Simulation summary

Within r2SCAN+rVV10, wurtzite Al0.75Sc0.25N doped with 8.33% Y on the cation sites (fully relaxed, one Al32Sc12Y4N48 SQS, uniform switching through the layered hexagonal (P6_3/mmc) structure) is found to have a volume per cation site at the transition state of 22.49 Å^3, a c/a at the transition state of 1.272 and a calculated E_gap (at the transition state) of 2.04 eV.
Within r2SCAN+rVV10, polar orthorhombic ZrO2 (space group 29) with cation-site Be at 9.38% and compensating O vacancies on 4.69% of the O sublattice (unstressed, disorder represented by a single Zr29Be3O61 quasirandom cell) (remark: a more distorted form of the stress-free polar phase is lower) is found to have a cell volume per cation of 33.79 Å^3 and an average polar distortion amplitude per anion, measured from the fluorite positions of 0.184 Å.
wurtzite Al0.75Sc0.25N with La on 16.7% of the cation sites ((0001) film at -3% biaxial strain, one quasi-random Al28Sc12La8N48 cell, lowest unconstrained path found for polarization reversal in 48 formula units) was studied in r2SCAN+rVV10 (remark: the saddle is unconfirmed), where its volume per cation site at the transition state equals 25.22 Å^3, its c/a at the transition state equals 1.677 and its calculated E_gap (at the transition state) equals 2.39 eV.
layered hexagonal (held flat) AlN with Lu on 8.33% of the cation sites (stress-free, one quasi-random Al44Lu4N48 cell) was studied in r2SCAN+rVV10, where its cell volume per cation equals 20.35 Å^3 and its ratio of lattice constants c/a equals 1.261.
Within r2SCAN+rVV10, Y-doped tetragonal (P42/nmc) Hf0.5Zr0.5O2 with Y on 6.25% of cation sites and compensating vacancies on 1.56% of O sites (on a (111) polar-phase template at +1% epitaxial strain, in its own energetically favored orientation, one Hf15Zr15Y2O63 quasirandom configuration) (remark: the tetragonal cell is distorted, and is tetragonal only on average) is found to have a cell volume per cation of 33.80 Å^3 and an average in-plane normal stress, (σ1 + σ2)/2, tension positive of 1.0 GPa.
wurtzite Al0.75Sc0.25N doped with 8.33% La on the cation sites ((0001) layer biaxially strained by 0%, one Al32Sc12La4N48 quasirandom cell, no configurational averaging) was studied in r2SCAN+rVV10, where its cell volume per cation equals 23.90 Å^3, its ratio of lattice constants c/a equals 1.547, its average internal parameter u equals 0.3932 and its average in-plane normal stress, (σ1 + σ2)/2, tension positive equals 0.0 GPa.
Si-doped polar orthorhombic (Pca2_1) ZrO2 with Si on 3.12% of the cation sites and uncompensated vacancies on 3.12% of the O sites (no applied stress, one quasirandom Zr31SiO62 supercell, single-domain homogeneous reversal, Pbcm-mediated, O crossing from one side of the cation planes to the other) was studied in r2SCAN+rVV10, where its volume per cation site at the transition state equals 32.54 Å^3 and its calculated E_gap (at the transition state) equals 1.30 eV.
Within r2SCAN+rVV10, wurtzite Al0.67Sc0.33N doped with 16.7% B on the cation sites (film orientation (0001), -3% biaxial strain, single quasi-random Al24Sc16B8N48 supercell, lowest unconstrained path located for switching 48 formula units) is found to have a volume per cation site at the transition state of 21.64 Å^3, a c/a at the transition state of 1.643 and a calculated E_gap (at the transition state) of 2.50 eV.
Within r2SCAN+rVV10, rock salt AlN with Ca on 8.33% of the cation sites and Ti on 8.33% of the cation sites (stress-free, one quasi-random Al40Ca4Ti4N48 cell) is found to have a cell volume per cation of 17.67 Å^3.
Si-doped polar orthorhombic ZrO2 (Pca2₁) with Si on 6.25% of cation sites ((111) film, -1% biaxial strain, Zr30Si2O64 SQS cell, homogeneous polarization switching via Pbcm with O crossing the cation planes) was studied in r2SCAN+rVV10, where its volume per cation site at the transition state equals 33.07 Å^3 and its calculated E_gap (at the transition state) equals 4.29 eV.
Within r2SCAN+rVV10, polar orthorhombic Hf0.5Zr0.5O2 (space group 29) with cation-site Mg at 3.12% and compensating O vacancies on 1.56% of the O sublattice ((001) film, -1% biaxial strain, Zr16Hf15MgO63 SQS cell, homogeneous polarization switching via Pbcm with O crossing the cation planes) is found to have a volume per cation site at the transition state of 32.58 Å^3 and a calculated E_gap (at the transition state) of 3.94 eV.
Within r2SCAN+rVV10, antipolar orthorhombic (Pbca) Hf0.5Zr0.5O2 with La on 6.25% of the cation sites and compensating vacancies on 1.56% of the O sites (clamped to the polar phase's (001) plane at -3% biaxial strain, in its own lowest orientation, one quasi-random Hf15Zr15La2O63 cell) is found to have a cell volume per cation of 33.47 Å^3 and an average in-plane normal stress, (σ1 + σ2)/2, tension positive of -3.8 GPa.
Within r2SCAN+rVV10, polar orthorhombic (Pca21) Hf0.5Zr0.5O2 with Al on 6.25% of the cation sites and compensating vacancies on 1.56% of the O sites (stress-free, one quasi-random Hf15Zr15Al2O63 cell, uniform polarization reversal with the polar and spacer layers swapping roles) is found to have a volume per cation site at the transition state of 33.32 Å^3 and a calculated E_gap (at the transition state) of 4.15 eV.
wurtzite-type GaN with magnesium substituted on 25% and molybdenum on 8.33% of the cation sites (unstressed, disorder represented by a single Ga32Mg12Mo4N48 quasirandom cell) was studied in r2SCAN+rVV10, where its cell volume per cation equals 23.82 Å^3, its ratio of lattice constants c/a equals 1.603 and its average internal parameter u equals 0.3792.
t-ZrO2:Ce (P42/nmc, Ce/total cations = 12.5%, dopants grouped on neighboring cation sites) (fully relaxed Zr28Ce4O64 supercell) was studied in r2SCAN+rVV10, where its cell volume per cation equals 34.40 Å^3.
Within r2SCAN+rVV10, polar orthorhombic ZrO2 (space group 29) with cation-site Dy at 6.25% and compensating O vacancies on 1.56% of the O sublattice (zero pressure, single Zr30Dy2O63 SQS realization, uniform (no nucleation or domain walls) switching through the tetragonal phase) (remark: 4f levels left out) is found to have a volume per cation site at the transition state of 34.27 Å^3 and a calculated E_gap (at the transition state) of 4.03 eV.
orthorhombic Pca2₁ HfO2 (in-plane lattice fixed to the polar phase's (011) plane at -1% biaxial strain, most stable orientation of this phase) was studied in r2SCAN+rVV10, where its cell volume per cation equals 32.73 Å^3 and its average in-plane normal stress, (σ1 + σ2)/2, tension positive equals -4.1 GPa.
Sr-doped tetragonal (P42/nmc) ZrO2 with Sr on 3.12% of cation sites and compensating vacancies on 1.56% of O sites (on a (111) polar-phase template at +1% epitaxial strain, in its own energetically favored orientation, one Zr31SrO63 quasirandom configuration) was studied in r2SCAN+rVV10, where its cell volume per cation equals 34.24 Å^3 and its average in-plane normal stress, (σ1 + σ2)/2, tension positive equals 2.4 GPa.
Within r2SCAN+rVV10, the P21/c monoclinic phase of HfO2 with Ti dopants occupying 6.25% of cation sites (on a (111) polar-phase template at +2% epitaxial strain, in its own energetically favored orientation, one Hf30Ti2O64 quasirandom configuration) is found to have a cell volume per cation of 32.85 Å^3 and an average in-plane normal stress, (σ1 + σ2)/2, tension positive of -2.5 GPa.
wurtzite Al0.67Sc0.33N alloyed with Zn at 8.33% of the metal sites and O at 8.33% of the non-metal sites (unstressed, disorder represented by a single Al28Sc16Zn4N44O4 quasirandom cell) was studied in r2SCAN+rVV10, where its cell volume per cation equals 23.10 Å^3, its ratio of lattice constants c/a equals 1.506 and its average internal parameter u equals 0.4034.
Within r2SCAN+rVV10, lithium and zirconium co-doped GaN, rocksalt phase, at 2.08% and 4.17% of the cation sites, respectively (unstressed, disorder represented by a single Ga45Zr2LiN48 quasirandom cell) is found to have a cell volume per cation of 18.98 Å^3.
Within r2SCAN+rVV10, Ca-doped rocksalt GaN with 12.5% cation substitution and charge-compensating vacancies on 4.17% of the nitrogen sites (unstressed, disorder represented by a single Ga42Ca6N46 quasirandom cell) is found to have a cell volume per cation of 21.47 Å^3.
Pbcn-phase HfO2 with Mg substituting 3.12% of the cations, compensated by O vacancies at 1.56% of O sites (on a (001) polar-phase template at -1% epitaxial strain, in its own energetically favored orientation, one Hf31MgO63 quasirandom configuration) was studied in r2SCAN+rVV10, where its cell volume per cation equals 36.25 Å^3 and its average in-plane normal stress, (σ1 + σ2)/2, tension positive equals 0.6 GPa.
Zr:HfO2, tetragonal P42/nmc, 25% cation-site substitution, dopants ordered into adjacent cation planes in turn perpendicular to the polar-phase c axis (fully relaxed Hf24Zr8O64 supercell) was studied in r2SCAN+rVV10, where its cell volume per cation equals 33.12 Å^3.
wurtzite GaN doped with Ti (18.8% of cation sites), charge-compensated by cation vacancies (6.25% of cation sites) (unstressed, disorder represented by a single Ga36Ti9N48 quasirandom cell) was studied in r2SCAN+rVV10, where its cell volume per cation equals 22.97 Å^3, its ratio of lattice constants c/a equals 1.603 and its average internal parameter u equals 0.3815.
polar orthorhombic HfO2 (space group 29) with cation-site Mg at 6.25% and compensating O vacancies on 3.12% of the O sublattice (zero stress, single Hf30Mg2O62 SQS, lowest-energy unconstrained switching path found, 32 f.u. reversed) was studied in r2SCAN+rVV10, where its volume per cation site at the transition state equals 32.97 Å^3 and its calculated E_gap (at the transition state) equals 4.82 eV.
Within r2SCAN+rVV10, wurtzite-type AlN with magnesium substituted on 16.7% and hafnium on 16.7% of the cation sites ((0001) layer biaxially strained by -2%, one Al32Mg8Hf8N48 quasirandom cell, no configurational averaging) is found to have a cell volume per cation of 22.34 Å^3, a ratio of lattice constants c/a of 1.618, an average internal parameter u of 0.3811 and an average in-plane normal stress, (σ1 + σ2)/2, tension positive of -7.1 GPa.
Within r2SCAN+rVV10, Ce-doped polar orthorhombic Hf0.5Zr0.5O2 (Pca2₁) with Ce on 12.5% of cation sites ((001) layer biaxially strained by +2%, one Hf14Zr14Ce4O64 quasirandom cell, no configurational averaging) is found to have a cell volume per cation of 35.45 Å^3, an average polar distortion amplitude per anion, measured from the fluorite positions of 0.245 Å and an average in-plane normal stress, (σ1 + σ2)/2, tension positive of 7.8 GPa.
Within r2SCAN+rVV10, orthorhombic Pca2₁ Hf0.5Zr0.5O2 ((001) layer biaxially strained by 0%, one Hf16Zr16O64 quasirandom cell, no configurational averaging) is found to have a cell volume per cation of 33.49 Å^3, an average polar distortion amplitude per anion, measured from the fluorite positions of 0.288 Å and an average in-plane normal stress, (σ1 + σ2)/2, tension positive of 0.0 GPa.
polar orthorhombic ZrO2 (space group 29) with cation-site Gd at 6.25% and compensating O vacancies on 1.56% of the O sublattice (zero pressure, single Zr30Gd2O63 SQS realization, uniform (no nucleation or domain walls) switching through the tetragonal phase) was studied in r2SCAN+rVV10 (remark: 4f levels left out), where its volume per cation site at the transition state equals 34.41 Å^3 and its calculated E_gap (at the transition state) equals 4.18 eV.
(Mg, Zr) co-doped layered hexagonal AlN with 25% Mg and 25% Zr on the cation sites, layers held flat (unstressed, disorder represented by a single Al24Mg12Zr12N48 quasirandom cell) was studied in r2SCAN+rVV10, where its cell volume per cation equals 22.98 Å^3 and its ratio of lattice constants c/a equals 1.249.
Within r2SCAN+rVV10, wurtzite Al0.67Sc0.33N doped with 8.33% La on the cation sites ((0001) layer biaxially strained by -2%, one Al28Sc16La4N48 quasirandom cell, no configurational averaging) is found to have a cell volume per cation of 24.01 Å^3, a ratio of lattice constants c/a of 1.597, an average internal parameter u of 0.3868 and an average in-plane normal stress, (σ1 + σ2)/2, tension positive of -5.5 GPa.